{"formula": "TaTiC", "case": "(11-20)-oriented film, ~9 Å thick, outermost Ta replaced by Nb", "xc": "DFT-r2SCAN", "density of states within about 0.2 eV of the Fermi energy [states/eV per atom]": 0.714}
{"formula": "CoNi3", "sg": "P63/mmc", "case": "(0001) surface, 6.0 Å film", "xc": "DFT-PBEsol", "density of states within about 0.2 eV of the Fermi energy [states/eV per atom]": 1.501, "spin polarization near the Fermi level [%]": -74.61, "largest local magnetic moment (spin contribution) [μ_B]": 1.860}
{"formula": "InTe", "sg": "Fm-3m", "case": "(001) surface, 12.6 Å film", "xc": "DFT-PBE", "density of states within about 0.2 eV of the Fermi energy [states/eV per atom]": 0.434}
{"formula": "CV2", "case": "(10-10)-oriented film, ~10 Å thick, outermost V replaced by Ta", "xc": "DFT-PBE", "density of states within about 0.2 eV of the Fermi energy [states/eV per atom]": 0.729, "largest local magnetic moment (spin contribution) [μ_B]": 0.000}
{"formula": "Co2FeMn", "sg": "#99", "xc": "DFT (LDA)", "remark": "doubtful", "density of states within about 0.2 eV of the Fermi energy [states/eV per atom]": 1.687, "average electron speed at the Fermi level [10⁵ m/s]": 2.478, "spin polarization near the Fermi level [%]": -6.00, "largest local magnetic moment (spin contribution) [μ_B]": 1.131}
{"formula": "(100) NiCo2Si6 surface", "sg": "#139", "case": "7.6 Å thick film", "xc": "DFT-PBEsol", "density of states within about 0.2 eV of the Fermi energy [states/eV per atom]": 0.545}
{"formula": "L12 PtAu3", "sg": "Pm-3m", "case": "(111) surface, 4.7 Å film", "xc": "DFT-PBE", "remark": "doubtful: the k-mesh, or the interpolation on it, may be too coarse", "density of states within about 0.2 eV of the Fermi energy [states/eV per atom]": 0.547}
{"formula": "(100) CuZrSiP surface", "sg": "#129", "case": "3.6 Å thick film", "xc": "DFT-PBEsol", "density of states within about 0.2 eV of the Fermi energy [states/eV per atom]": 0.421}
{"formula": "CuZrSiAs", "sg": "#129", "xc": "optB88-vdW", "density of states within about 0.2 eV of the Fermi energy [states/eV per atom]": 0.170}
{"formula": "PdNiSi4", "sg": "R-3m", "xc": "DFT-PBEsol", "density of states within about 0.2 eV of the Fermi energy [states/eV per atom]": 0.338}
{"formula": "Pt4Ru", "case": "(001)-oriented film, around 14 Å thick, {110} surface in the parent cubic setting, substitutional Au on the outermost Pt sites", "xc": "DFT-PBE", "density of states within about 0.2 eV of the Fermi energy [states/eV per atom]": 1.209}
{"formula": "WSiC2", "sg": "#156", "xc": "optB86b-vdW", "density of states within about 0.2 eV of the Fermi energy [states/eV per atom]": 0.269, "average electron speed at the Fermi level [10⁵ m/s]": 4.553}
{"formula": "(10-10) hcp hafnium surface", "sg": "#194", "case": "16.6 Å thick film", "xc": "DFT-PBE", "density of states within about 0.2 eV of the Fermi energy [states/eV per atom]": 1.089}
{"formula": "Sn3Rb", "case": "(0001)-oriented film, ~8 Å thick, outermost Rb replaced by Ba", "xc": "DFT-PBEsol", "density of states within about 0.2 eV of the Fermi energy [states/eV per atom]": 0.957}
{"formula": "SnNiAg2", "sg": "#129", "xc": "DFT-PBE", "density of states within about 0.2 eV of the Fermi energy [states/eV per atom]": 0.453}
{"formula": "(010) NiFeB2 surface", "sg": "#26", "case": "11.8 Å thick film", "xc": "DFT-PBE", "remark": "doubtful", "density of states within about 0.2 eV of the Fermi energy [states/eV per atom]": 0.692}
{"formula": "(11-20) theta-tantalum nitride surface", "sg": "#187", "case": "10.2 Å thick film", "xc": "DFT-PBE", "density of states within about 0.2 eV of the Fermi energy [states/eV per atom]": 0.418}
{"formula": "LaCeTe6", "sg": "#38", "case": "2D slab, 2 ML", "xc": "DFT-r2SCAN", "remark": "doubtful", "density of states within about 0.2 eV of the Fermi energy [states/eV per atom]": 0.378, "spin polarization near the Fermi level [%]": 45.77}
{"formula": "WNbTe4", "sg": "#8", "case": "2D slab, 2 ML", "xc": "PBE+D3(BJ)", "density of states within about 0.2 eV of the Fermi energy [states/eV per atom]": 0.544}
{"formula": "AgMg", "sg": "#166", "xc": "DFT (LDA)", "density of states within about 0.2 eV of the Fermi energy [states/eV per atom]": 0.316}
{"formula": "(010) Zr2HfN3 surface", "sg": "#71", "case": "9.1 Å thick film", "xc": "DFT-r2SCAN", "density of states within about 0.2 eV of the Fermi energy [states/eV per atom]": 0.405}
{"formula": "(001) AgAu4 surface", "sg": "#12", "case": "6.1 Å thick film", "xc": "PBE+D3", "density of states within about 0.2 eV of the Fermi energy [states/eV per atom]": 0.322}
{"formula": "NiIrSi2", "case": "(010)-oriented film, ≈12-Å-thick layer, indices in the ordered crystal's lattice basis", "xc": "RPBE", "density of states within about 0.2 eV of the Fermi energy [states/eV per atom]": 0.354}
{"formula": "silver (Ag)", "case": "(11-20)-oriented film, ~7 Å thick, outermost Ag replaced by Au", "xc": "DFT-PBE", "remark": "doubtful: the k-mesh, or the interpolation on it, may be too coarse", "density of states within about 0.2 eV of the Fermi energy [states/eV per atom]": 0.253}